Computed values

| compound | system | method | remark | log10 of the rate constant of crossing the barrier in s⁻¹ (from the adsorbed state, 300 °C) | log10 of the rate constant of crossing the barrier in s⁻¹ (from the adsorbed state, 400 °C) |
|---|---|---|---|---|---|
| α-cristobalite SiO2(101) with a single-silanol surface concentration of 4.9 × 10¹⁴ cm⁻² | reaction O-H* + SiH2Me2 → O-SiHMe2* + H2 (first ligand exchange), 1.63 nm² supercell | transition-state theory on rev-vdW-DF2//r2SCAN+rVV10 | r2SCAN+rVV10 missed its lab check on barriers | -0.7 | 1.2 |